Simulation summary

P6/mmm LaCu2(0001) on P2/c YTaO4(001); r²SCAN+rVV10 with HSE06 band edges (remark: this method failed a lab check: a barrier's change between two metals on one substrate); electron barrier: 0.732 eV; hole barrier: 4.90 eV
Ni2Ge(001) [Pnma]/CaF2(111) [Fm-3m] contact; r²SCAN+rVV10 with HSE06 band edges (remark: this method failed a lab check: a barrier's change between two metals on one substrate); electron barrier: 3.62 eV; hole barrier: 5.88 eV
CoSi2 on InGaAs2(001); r²SCAN with HSE06 band edges (remark: this method failed a lab check: a barrier's change between two contacts on one III–V crystal; this method failed a lab check: a barrier's change between two nitrides or other such compounds on Si or Ge); electron barrier: 0.0399 eV; hole barrier: 0.479 eV
PtSe2(0001) [P-3m1]/K2S(111) [Fm-3m] contact; r²SCAN+rVV10 with HSE06 band edges (remark: this method failed a lab check: a barrier's change between two metals on one substrate); electron barrier: 2.81 eV; hole barrier: 0.549 eV